Simulation summary

LiScSnPbO6 in No. 146 by r²SCAN -> atomic volume 12.1 Å^3/atom
CsLiCdTe2 in No. 119 by PET-OMat-S (machine-learned potential) -> incompressibility 17 GPa